{"formula": "Pd4GeSe8", "sg": "R-3m", "xc": "PBEsol", "DOS near E_F (about ±0.4 eV) [states/eV per atom]": 0.443}